Computed values

Compound, Symmetry, Case, Functional, Remark, "Direct multiphonon-emission cross section for conduction-band electron capture at 300 K, q = +1 [cm²]"
monoclinic HfO2, P21/c, "Sc on Hf's site next to a vacancy of O, on the O site with 3 Hf neighbours at a mean 2.08 Å, net spin 0 μB at charge +1 and 1 μB at charge 0, in a metastable form at charge 0", r2SCAN + one-dimensional multiphonon theory with HSE06 coupling, "from an extrapolated curve; near or past the s-wave limit, so it only shows fast capture; such values missed their lab check badly, and real capture can be far faster", 4.2e-14